Computed values

Q: What does transition-state theory on PBEsol with r²SCAN+rVV10's prefactor give for a single Al adatom at a B step (with a triangular microfacet) of Ag(111) (remark: the same calculation in r2SCAN+rVV10 missed its lab check on barriers; the adatom is metastable, as it's lower once it enters or rearranges the surface; the prefactor is assumed, and may be tenfold off; only a scale, as the barrier is under 3 kT)?
A: The k_ex,down per path (T = 25 °C) is 1.9e+12 s⁻¹, the k_ex,down per path (T = 100 °C) is 2e+12 s⁻¹, the k_ex,down per path (T = 250 °C) is 2.2e+12 s⁻¹ and the k_ex,down per path (T = 400 °C) is 2.3e+12 s⁻¹.

Q: What does transition-state theory on PBEsol with r²SCAN+rVV10's prefactor give for a single Al adatom at an A step (with a square microfacet) of Mg(0001) (remark: the same calculation in r2SCAN+rVV10 missed its lab check on barriers; the adatom is metastable, as it's lower once it enters or rearranges the surface; the prefactor is assumed, and may be tenfold off; only a scale, as the barrier is under 3 kT)?
A: The k_ex,down per path (T = 250 °C) is 2.6e+11 s⁻¹ and the k_ex,down per path (T = 400 °C) is 4.3e+11 s⁻¹.